intermetallic HfFeIrGa (space group F-43m), (110)-oriented surface, 4.3 Å film; DFT-r2SCAN; density of states within about 0.2 eV of the Fermi level: 0.707 states/eV per atom; spin polarisation near the Fermi level: -46.43 %; largest spin moment on one atom: 2.570 μB
TiHf2NbO8 (titanium hafnium niobium oxide) (space group Cmmm), neutral interstitial lithium atom, 24-atom cell; DFT-r2SCAN; largest shift of a host atom: 0.188 Å